| compound | system | theory | remark | intrinsic-atomic-orbital (IAO) charge of Hf (ground state) [e] |
|---|---|---|---|---|
| Si(001)-supported HfO2/SiO2 containing Al dopants | Hf atom (bonded to 7 O at 2.02 to 2.44 Å; 1.8 Å into the amorphous HfO2 from the SiO2/HfO2 interface nearest the channel's lower face) in a stack | HSE06 | one small model of the interface | 1.62 |